{"formula": "B-doped silica glass with B/Si = 4/15 (simulated as Si30B8O72)", "case": "reaction Si-O + NH3 → Si-NH2 + H-O of one molecule with one Si-O bond, attack at Si in 4-fold O coordination, leaving O attached to 1 B and 1 Si with a bond angle of 126°, at one 1.62 Å bond selected for a low-energy TS", "xc": "r2SCAN on r2SCAN+rVV10 geometries", "remark": "barely checked against measurements; the glass is a bond-switching model; probably about 0.2 eV too low, to judge by coupled cluster on molecules; the highest of 2 saddles; a higher saddle may lie on the way", "TS energy (relative to the isolated molecule and bare glass) [eV]": 0.91, "activation energy E_a from the lowest-energy pre-reaction state at the bond [eV]": 0.93}
{"formula": "a-Hf2Si2O5N2", "case": "reaction Si-N + H2 → Si-H + H-N of one molecule with one Si-N bond, at one 1.68 Å bond picked for a low transition state, with the attacked Si bonded to 2 O and 2 N, and the leaving N to 2 Si and 1 Hf at angles of 121° and 128° to the bond", "xc": "PBE0-D3(BJ) on r2SCAN+rVV10 geometries", "remark": "barely checked against measurements; a learned potential made the glass; other bonds change too; probably about 0.2 eV too low, to judge by coupled cluster on molecules; the search is unsure in glasses with a metal; the attacked bond doesn't fully break", "TS energy (relative to the isolated molecule and bare glass) [eV]": 1.32}
{"formula": "a-GeSe2", "case": "reaction Ge-Se + HCl → Ge-Cl + H-Se of one molecule with one Ge-Se bond, a single typical 2.38 Å bond between the attacked Ge (bound to 4 Se) and the leaving Se (bound to 2 Ge, bond angle 80°)", "xc": "PBE0-D3(BJ) on r2SCAN+rVV10 geometries", "remark": "barely checked against measurements; a learned potential made the glass; probably about 0.2 eV too low, to judge by coupled cluster on molecules; the highest of 2 saddles", "TS energy (relative to the isolated molecule and bare glass) [eV]": 0.86, "activation energy E_a from the lowest-energy pre-reaction state at the bond [eV]": 1.32}
{"formula": "amorphous Al2SiO5", "case": "reaction Al-O + HBr → Al-Br + H-O of one molecule with one Al-O bond, at one 1.92 Å bond picked for a low transition state and for a low product, with the attacked Al bonded to 5 O, and the leaving O to 3 Al at angles of 124° and 127° to the bond", "xc": "PBE0-D3(BJ) on r2SCAN+rVV10 geometries", "remark": "barely checked against measurements; a learned potential made the glass; probably about 0.2 eV too low, to judge by coupled cluster on molecules; the search is unsure in glasses with a metal", "TS energy (relative to the isolated molecule and bare glass) [eV]": -0.23, "activation energy E_a from the lowest-energy pre-reaction state at the bond [eV]": 0.40}
{"formula": "amorphous hydrogenated silicon carbonitride (a-SiCN:H) containing 21 at.% hydrogen (Si46N32C26H28 model)", "case": "reaction Si-N + HCl → Si-Cl + H-N of one molecule with one Si-N bond, one scissile bond (1.79 Å) chosen for a low-lying product state, attacked Si centre bound to 1 H and 3 N, leaving-group N bound to 3 Si at 89° and 120° to the scissile bond", "xc": "r2SCAN+rVV10", "remark": "barely checked against measurements; the glass is a bond-switching model; this glass's gap and easiest reactions may be those of defects; probably about 0.2 eV too low, to judge by coupled cluster on molecules; the highest of 2 saddles", "TS energy (relative to the isolated molecule and bare glass) [eV]": 0.69, "activation energy E_a from the lowest-energy pre-reaction state at the bond [eV]": 1.27}
{"formula": "a-Si4O5N2", "case": "reaction Si-N + HCl → Si-Cl + H-N of one molecule with one Si-N bond, minimum encountered when sampling such bonds", "xc": "PBE0-D3(BJ) on r2SCAN+rVV10 geometries", "remark": "barely checked against measurements; a learned potential made the glass; probably about 0.2 eV too low, to judge by coupled cluster on molecules; the attacked bond doesn't fully break", "TS energy (relative to the isolated molecule and bare glass) [eV]": -0.37}
{"formula": "β-Si3N4(10-10) with 4.5 NH2 and 4.5 NH per nm²", "case": "etch step (*N)3Si(NH2) + HCl(g) → (*N)3SiCl + NH3(g) (HCl replacing NH2), 1.32 nm² cell", "xc": "HSE06-D3(BJ)//r2SCAN+rVV10 with a ωB97M-V cluster correction", "remark": "r2SCAN+rVV10 missed its lab check on barriers; a higher saddle may lie on the way; a lower path may exist; the saddle covers only a later part of the step", "transition-state energy relative to the separated reactants [eV]": -0.08}
{"formula": "hydroxylated α-quartz SiO2(0001) (9.7 geminal silanols/nm²)", "case": "etch step (*O)2SiF(OH) + HF(g) + NH3(g) → (*O)2SiF2 + H2O(g) + NH3(g) (HF replacing OH, with NH3 as the proton's relay), 1.44 nm² supercell", "xc": "RPBE//r2SCAN+rVV10", "remark": "r2SCAN+rVV10 missed its lab check on barriers; a higher saddle may lie on the way; the saddle covers only a later part of the step; the saddle may be that of another motion", "transition-state energy relative to the separated reactants [eV]": 0.20}
{"formula": "amorphous CaMgSi2O6", "case": "reaction Ca-O + H2 → Ca-H + H-O of one molecule with one Ca-O bond, at one 2.31 Å bond picked for a low transition state, with the attacked Ca bonded to 6 O, and the leaving O to 1 Si and 2 Ca at angles of 108° and 132° to the bond", "xc": "r2SCAN on r2SCAN+rVV10 geometries", "remark": "barely checked against measurements; a learned potential made the glass; other bonds change too; probably about 0.2 eV too low, to judge by coupled cluster on molecules; the search is unsure in glasses with a metal; the attacked bond doesn't fully break", "TS energy (relative to the isolated molecule and bare glass) [eV]": 1.01, "activation energy E_a from the lowest-energy pre-reaction state at the bond [eV]": 0.92}
{"formula": "clean (110) surface of Mo", "case": "reaction RuCp2 → Ru(C5H5)* + C5H5* (dissociative adsorption), surface cell area 1.12 nm²", "xc": "r2SCAN+rVV10", "remark": "this method missed its lab check on barriers; a higher saddle may lie on the way; a lower path may exist; the saddle covers only a later part of the step", "transition-state energy relative to the separated reactants [eV]": -2.30}
{"formula": "carbon-bridged OSG (SiCOH) with bridging CH2:O = 1:3 (model Si32C16O48H32)", "case": "reaction Si-O + CH3OH → Si-OCH3 + H-O of one molecule with one Si-O bond, arithmetic mean across 3 typical bonds", "xc": "PBE0-D3(BJ) on r2SCAN+rVV10 geometries", "remark": "barely checked against measurements; the glass is a bond-switching model; probably about 0.2 eV too low, to judge by coupled cluster on molecules; a higher saddle may lie on the way; at some sites a higher saddle may lie on the way", "TS energy (relative to the isolated molecule and bare glass) [eV]": 1.85, "activation energy E_a from the lowest-energy pre-reaction state at the bond [eV]": 2.42}
{"formula": "a-MgSiO3", "case": "reaction Si-O + H2 → Si-H + H-O of one molecule with one Si-O bond, for one 1.65 Å Si–O bond chosen for a low-energy transition state, attacked Si bonded to 4 O, leaving O bonded to 1 Si and 2 Mg at 93° and 113° to that bond", "xc": "r2SCAN on r2SCAN+rVV10 geometries", "remark": "barely checked against measurements; a learned potential made the glass; other bonds change too; probably about 0.2 eV too low, to judge by coupled cluster on molecules; the search is unsure in glasses with a metal; the highest of 2 saddles", "TS energy (relative to the isolated molecule and bare glass) [eV]": 1.72, "activation energy E_a from the lowest-energy pre-reaction state at the bond [eV]": 1.51}